Simulation summary

compound, symmetry, method, bulk modulus [GPa]
Al3Mn4Hf2, P-3m1, PET-OMat-S (machine-learned potential), 146